{"compound": "C49 hafnium disilicide (010) surface", "space_group": "Cmcm, No. 63", "method": "r²SCAN", "work function [eV]": 4.25, "expt.": "HfSi2 (Cmcm): work function = 4.51 eV (298 K)"}